Within the RPA on the volume (on r2SCAN's orbitals), monoclinic Al2Ag2Te3Se [C2] is found to have a V0 (RPA) of 28.98 Å^3/atom. Within r2SCAN meta-GGA, the (0001) surface of YNi3ZnB [P6/mmm] (no spin) is found to have a surface energy σ of 1.72 J m-2.